Computed values

crystal  symmetry  functional  remark  formation energy from the elements [eV/atom]
TiRhAu  C2/c  vdW-DF-C09  doubtful: it includes the strain energy of another functional's geometry  -0.55
Sn5GeSi3C  Cm  PET-MAD-S 1.6 (machine-learned potential)  -  0.33
InRh3Ca2  R-3m  DFT-PBEsol  -  -0.45
LiCa2BiO  P4/mmm  DFT (r2SCAN)  -  -1.82